Within PBE+D3(BJ), BiSbSeTe2 in C2/m (C2/m ordering, 67% unlike pairs) is found to have an energy measured from that of the C2/m ordering with an unlike-pair fraction of 56% of 0.830 meV per atom.

Sn3S2Se4 in C2/m (C2/m ordering, 44% unlike pairs) was studied in LDA (remark: doubtful: it includes the strain energy of another functional's geometry), where its energy measured from that of the C2/m ordering with an unlike-pair fraction of 56% equals -0.668 meV per atom.

Within HSE, BiSbTe3 in C2/m (C2/m ordering, 67% unlike pairs) (remark: doubtful: it includes the strain energy of another functional's geometry) is found to have an energy measured from that of the C2/m ordering with an unlike-pair fraction of 56% of 1.936 meV per atom.